* BaO (F-43m): AM05 theoretical band gap 2.49 eV [measured: BaO (phase not stated): band gap 3.8 eV (123 to 303 K)]
* (010) Ag3Zn2F8 surface (C2/m), slab thickness = 9.6 Å: HSE12s theoretical band gap 0.00 eV
* (101) NiAuSn4 surface (P4/mmm), slab thickness = 11.2 Å: HSE theoretical band gap 0.00 eV
* ScIrCoSn (F-43m), (110) surface, 4.4 Å film: HSE theoretical band gap 0.00 eV
* (100) SrZn3 surface (C2/m), slab thickness = 6.1 Å: BEEF-vdW theoretical band gap 0.00 eV
* (100) Sc8Hf2Zr surface (P-1), slab thickness = 15.8 Å: GGA-PBEsol theoretical band gap 0.00 eV
* (10-10) La3CrAl3Ge2 surface (P-62m), slab thickness = 6.2 Å: HSE theoretical band gap 0.00 eV
* YScIrNi (F-43m), (110) surface, 6.9 Å film: HISS theoretical band gap 0.00 eV